formula & case & method & remark & forward barrier from the adsorbed state [eV] & barrier height relative to the separated reactants [eV] & overall energy barrier (largest increase from any state to a subsequent one, including desorption) [eV] \\
\hline
amorphous SiO2 with 1.4 free OH per nm² & etch step (*O)3Si(OH) + HF(g) + NH3(g) → (*O)3SiF + H2O(g) + NH3(g) (HF replacing OH, with NH3 as the proton's relay), at the Si that starts bonded to O at 1.62, O at 1.64, O at 1.64 and O at 1.66 Å, whose 1.62 Å bond breaks, 1.45 nm² cell & HSE06-D3(BJ)//r²SCAN+rVV10 with a ωB97M-V cluster correction & r2SCAN+rVV10 missed its lab check on barriers; a higher saddle may lie on the way; a lower path may exist; one patch of a glass that a learned potential made; one site of one small amorphous model; other bonds change too; the barrier may be largely the molecule's release from another site; the saddle covers only part of the step; the surface is metastable, as it has a lower form & 1.36 & -0.64 & 2.26 \\